AgNi₂PdSn₂ (Cmmm, No. 65) by optB88-vdW -> density of states within about 0.2 eV of the Fermi level 0.539 states/eV per atom
ordered CaIn₀.₅Ga₀.₅N (P4mm, No. 99) by r2SCAN -> density of states within about 0.2 eV of the Fermi level 0.131 states/eV per atom
CrNi₃Zn₂ (P4/mmm, No. 123) by r2SCAN -> density of states within about 0.2 eV of the Fermi level 0.656 states/eV per atom
Al₇Cu (P4/mmm, No. 123) by LDA (remark: doubtful) -> density of states within about 0.2 eV of the Fermi level 0.353 states/eV per atom